Simulation summary

NiCuAl₃ intermetallic (space group R3m), (11-20) surface, slab thickness = 4.2 Å / hybrid DFT (HSE06) (remark: doubtful: it includes the strain energy of another functional's geometry) / surface formation energy: 1.46 J/m^2
palladium selenide Pd₅Se₂ (space group C2/c), (001) surface, slab thickness = 8.2 Å / optB88-vdW (remark: doubtful: it includes the strain energy of another functional's geometry) / surface formation energy: 0.97 J/m^2
marcasite-type NiSe₂, (100) surface, slab thickness = 9.7 Å / DFT (r2SCAN) / surface formation energy: 0.73 J/m^2
ZnSe (space group R3m), (11-20) surface, 8.0 Å film / Stillinger-Weber (force field) / surface formation energy: 0.95 J/m^2 [measured: ZnSe (F-43m): surface energy = 0.6 J/m² ((110) face, fracture energy, fracture experiments)]